Simulation summary

According to r2SCAN+rVV10, a short-circuited TiN(111)/Al0.67Sc0.33N(0001)/TiN(111) capacitor with a wurtzite film and Ti-terminated electrodes (8 cation planes thick, ordered alloy with zigzag chains of the rarer cation, rock-salt TiN strained to fit the film, single domain, with Al in place of the metal of the electrode's first plane at its top interface, polarized away from the top interface, planes counted from the interface that the polarization points away from) (remark: not checked against measurements; the electrode is strained by up to 5.6%; an interface reacted) has a DOS at the Fermi level in cation layer 7 of 0.011 per eV per cation and a DOS at the Fermi level in cation layer 8 of 0.041 per eV per cation.
At the ωB97M-V/SMD//B3LYP-D4 level, H3PO4-assisted hydrolysis of the B-O bond in B(OH)F-OSi(OH)3 (a borosilicate glass cluster model) in aqueous solution (3 further explicit waters, etchant at 1 mol/L, associative path) (remark: this method missed its lab check; rough, as its top isn't a saddle) shows a gas-phase electronic energy term in the Gibbs free energy barrier ΔG‡ at 25 °C of 54.8 kJ mol⁻¹, a continuum solvation contribution to ΔG‡ at 25 °C of -6.8 kJ mol⁻¹, a ΔZPE term of the free-energy barrier ΔG‡ at 25 °C of -2.1 kJ mol⁻¹, a thermal enthalpy term in the activation free energy at 25 °C of -1.5 kJ mol⁻¹ and an entropy correction (-TΔS) to the Gibbs activation energy at 25 °C of 2.5 kJ mol⁻¹.
According to r2SCAN + harmonic transition-state theory, F migration by the interstitial mechanism in MoSi2 (I4/mmm) (in the slowest direction, along [001]) (remark: not checked against measurements; most of the impurity would be trapped at vacancies, so a measured diffusivity would be lower) has a log₁₀[D(100 °C)/(m² s⁻¹)] of -16.8, a log₁₀[D(400 °C)/(m² s⁻¹)] of -12.1, a log₁₀[D(800 °C)/(m² s⁻¹)] of -10.0, an apparent activation energy of the diffusion coefficient at 400 °C of 0.77 eV and a common logarithm of the diffusion frequency factor D₀ in m²/s at 400 °C of -6.3.
According to DFT-PBEsol, a random distribution of Sb on the Mo sublattice of cubic Mo (Im-3m) (3.0 per 100 lattice sites) has a Fermi-level DOS per atom of 0.57 states/(eV atom).
At the DD-PBE0 + transition-state theory with r2SCAN prefactors level, a-In-Sn-O (In:Sn = 5:1) containing an H_i defect (155-atom sample no. 3) (remark: a learned potential made the glass; the activation energy is too high, to judge by measurements on In-Ga-Zn oxides) shows an activation energy of the defect diffusion coefficient, charge +1, 100–400 °C of 1.38 eV and a lg(D_0 / cm² s⁻¹), charge state +1, Arrhenius fit over 100–400 °C of -0.5.
According to r2SCAN+rVV10, the reaction N2H4 → NH2* + NH2* (dissociative adsorption) on clean copper (110) surface (1.08 nm² cell) (remark: not checked against measurements) has an adsorption energy before reaction (negative if bound) of -1.50 eV and an E(product) − E(separated reactants) of -3.30 eV.
According to HSE06-D3(BJ)//r2SCAN+rVV10, the reaction O-H* + Zr(MeCp)2Me(OMe) → O-Zr(MeCp)2(OMe)* + CH4 (first ligand exchange) on hydroxylated α-Al2O3(0001) (15.3 bridging OH nm⁻²) (1.37 nm² cell) (remark: r2SCAN+rVV10 missed its lab check on barriers; a higher saddle may lie on the way; a lower path may exist; crowded by its periodic images) has a reaction barrier with respect to the adsorbed initial state of 1.62 eV, a TS energy relative to isolated reactants of 0.49 eV, a transition-state energy relative to the adsorbed products of 2.77 eV and an overall barrier for reaction and desorption, taken as the largest uphill energy difference from any earlier to any later state of 1.62 eV.
At the ωB97M-V//ωB97X-D3(BJ) level, the gas-phase protolysis AlH(CH3CH(CH3)O)(CH3) + H2 → AlH2(CH3CH(CH3)O) + CH4 shows a ΔH_r(T = 298 K) of -9.9 kJ mol⁻¹, a free enthalpy of reaction Δ_rG at 100 °C and 1 bar of -16.0 kJ mol⁻¹, a free enthalpy of reaction Δ_rG at 200 °C and 1 bar of -17.9 kJ mol⁻¹, a free enthalpy of reaction Δ_rG at 300 °C and 1 bar of -19.5 kJ mol⁻¹ and a free enthalpy of reaction Δ_rG at 400 °C and 1 bar of -20.9 kJ mol⁻¹.